Calculated properties

| compound | symmetry | case | method | remark | result | observed |
|---|---|---|---|---|---|---|
| Nb3W2Mo2 | R-3m | - | r²SCAN | - | formation energy -0.1 eV per atom | - |
| Zr4TaC4 | I4/m | (100) surface, 14.5 Å film | HISS | doubtful: it includes the strain energy of another functional's geometry | surface energy 2.5 J/m² | - |
| CaZnGe(10-10) slab | P-62m | 17.9 Å film | r²SCAN | - | mean distance to the nearest neighbour 2.744 Å; distance between the film's outermost nuclei 17.30 Å; shortest distance between two atoms 2.564 Å | - |
| LaLuO3 | P63/mmc | (11-20) surface, 7.6 Å film | r²SCAN | - | calculated band gap 3.1 eV | bulk LaLuO3 (perovskite, Pnma): optical gap 5.6 eV |
| TiPd2Zn | I4/mmm | - | PET-MAD-S 1.6 (machine-learned potential) | - | elastic constant C44 82.72 GPa; Poisson's ratio (Hill average) 0.311 | - |
| hexagonal Laves phase MgIr2(10-10) slab | - | 13.4 Å film | PBEsol | - | density of states within about 0.2 eV of the Fermi level 0.846 states/eV per atom | - |
| FeIr3 | P4/mmm | - | SOGGA | - | density of states within about 0.4 eV of the Fermi level 1.091 states/eV per atom; largest spin moment on one atom 2.277 μB | - |
| Ga7AlAs7Sb | R3m | neutral Ga vacancy (site 4 of 7), 48-atom cell | LDA | doubtful | net spin moment of the cell 0.180 μB; largest spin moment on one atom 0.037 μB | - |
| VWGeSi3 | Amm2 | (010) surface, 9.0 Å film | PBEsol | - | surface energy 2.3 J/m² | - |
| CoSn2(101) slab | I4/mcm | 10.2 Å film | MACE-MPA-0 (machine-learned potential) | - | surface energy 0.8 J/m² | - |
| Sr3Pd7Si2 | C2/m | neutral Sr interstitial, 36-atom cell | PBEsol | - | density of states within about 0.4 eV of the Fermi level 0.414 states/eV per atom | - |
| InSb2Se | R3m | nanosheet, 1 layer | HSE06+D3(BJ) | - | calculated band gap 0.0 eV | - |
| ZrCo6Si6 | P6/mmm | - | r²SCAN | doubtful: it includes the strain energy of another functional's geometry | formation energy -0.5 eV per atom | - |
| Ti2Pt3Cu3 | R32 | Zn substituting for Pt, 1 in 12 | HSE06 | - | density of states within about 0.4 eV of the Fermi level 0.227 states/eV per atom | - |
| SrIrZnO5 | C2/c | Cd substituting for Zn, 1 in 4 | HSEsol | - | density of states within about 0.4 eV of the Fermi level 0.009 states/eV per atom; net spin moment of the cell 12 μB; largest spin moment on one atom 1.349 μB | - |
| MgPbSe2 | R3m | (11-20) surface, 8.0 Å film | sX-LDA | - | calculated band gap 2.0 eV | - |